DFT results

Calculations on the Sn_In defect in InAl₃C₃ (P6̄m2, No. 187) (1/4 substitution) with MACE-MPA-0 (machine-learned potential) yield a substitution energy of -0.31 eV. Calculations on I substituting for Te (site 2 of 3) in Cd2Zn4S3Te3 (Cm) (1 in 9) with DFT (r2SCAN) yield a substitution energy of 0.99 eV. With MACE-MPA-0 (machine-learned potential), we obtain for the Cl_O defect in RuO₂ (P4₂/mnm, No. 136) (1/16 substitution) a substitution energy of 1.80 eV. Calculations on the Br_S defect (3-fold site) in a sheet of Bi₂S₃ (1/18 substitution) with MACE-MPA-0+D3(BJ) (machine-learned potential) yield a substitution energy of -0.69 eV. With DFT-PBEsol, we obtain for the Mo_Ta defect in TaNb₂N₃ (P6̄m2, No. 187) (1/4 substitution) a substitution energy of 1.30 eV. Calculations on the Br_Cl defect in Cs₂AgSbCl₆ (I4/mmm, No. 139) (1/18 substitution) with DFT (r2SCAN) (remark: doubtful: it includes the strain energy of another functional's geometry) yield a substitution energy of 0.30 eV. Calculations on the La_Ca defect in CaHF (F4̄3m, No. 216) (1/8 substitution) with DFT-PBEsol yield a substitution energy of 1.33 eV. Calculations on the P_Te defect in ZrGeTe (P4/nmm, No. 129) (1/8 substitution) with DFT (LDA) yield a substitution energy of 0.17 eV.